First-principles data

Task: estimate the DFT-r2SCAN result for rhombohedral Y3ScO6 (R3) (-0.8% uniaxial strain along [0001]).
Answer: energy relative to the unstrained cell 0.403 meV/atom and uniaxial stress, positive in tension -1.177 GPa

Q: What does DFT-r2SCAN give for orthorhombic Co3Ga2Ge (Cmmm) (spins ferromagnetic)?
A: The net moment is 0.31 μB per atom.